Formula  Space group  Case  Theory  Remark  Result
As2Se3  C2/m, monoclinic  Pt interstitial  r2SCAN+rVV10 with HSE06 band edges  a lower state may be missing; this method missed its lab check on levels  zero phonon line (hole capture at charge +1) 0.70 eV
Si2H6* dissociation to SiH3SiH2* and H* on the Co/Si-terminated CoSi(100) surface at a preadsorbed CH2CHCH2 coverage of 3.4 nm⁻²  -  in-plane cell area 1.17 nm²  harmonic transition-state theory on RPBE//rev-vdW-DF2  the layer rearranges into a higher form than its reference, and a lower one may exist  log10 of the backward rate constant in s⁻¹ (300 °C, per site at unit coverages) 12.9; log10 of the reaction probability per collision from the gas (300 °C, if the layer doesn't block it) -6.6